DFT results

At the DFT-HSE06 level, O vacancy with 2 added F atoms near the amorphous Al2O3/amorphous InGaZnO4 interface (0.7 Å into the amorphous InGaZnO4 from interface 2) (remark: one site in one model; a lower structure may be missing; not checked against measurements) shows an E_B (bound if positive) relative to 2 separate interstitial F atoms at 6.3 Å in a-InGaZnO4, for E_F = E_VBM(a-InGaZnO4) of -0.07 eV and an E_b (positive = bound) vs. 2 isolated interstitial F atoms 6.3 Å into a-InGaZnO4, E_F at midgap of a-InGaZnO4 of 2.55 eV.